Calculated properties

We ran LDA on a sheet of In2GaSe3 [P1] (1 layer) (remark: doubtful: it includes the strain energy of another functional's geometry) and found that its E_f is -0.46 eV/atom.

We ran r2SCAN on ZrSnHf2Si4O16 [Immm] and found that its E_f is -2.89 eV/atom.

When CsGaS2-mC16 is calculated with PET-OMAD-S (machine-learned potential), the E_f is -1.09 eV/atom.

When TaWMo2P4 (tantalum tungsten molybdenum phosphide) [Amm2] is calculated with PBEsol, the E_f is -0.74 eV/atom.

We ran SevenNet-0 (machine-learned potential) on the Hf-Zr-Al compound Hf4ZrAl3 [P-6m2] and found that its E_f is -0.25 eV/atom.

We ran PBE on RuOs3GeSn3 [P1] and found that its E_f is 0.44 eV/atom.

We ran r²SCAN+D3(BJ)-ATM on ordered HfS0.5SeTe0.5 [P3m1] and found that its E_f is -1.48 eV/atom.

When anatase-type ZrO2 [I4_1/amd] is calculated with PBEsol (remark: doubtful: it includes the strain energy of another functional's geometry), the E_f is -3.49 eV/atom. In the lab, ZrO2 (monoclinic, P21/c) shows a formation enthalpy of -1100.6 kJ/mol (298 K).

We ran PBEsol on NaAgP4Bi2Se12 [P1] (remark: doubtful: it includes the strain energy of another functional's geometry) and found that its E_f is -0.23 eV/atom.

We ran PBEsol on CdHgS2 [P3m1] and found that its E_f is -0.40 eV/atom.

When Hf2ZrTiO8 [P2/m] is calculated with PBEsol, the E_f is -3.37 eV/atom.

When a freestanding sheet of Bi3SbSe3Te3 is calculated with SevenNet-0+D3(BJ) (machine-learned potential), the E_f is -0.21 eV/atom.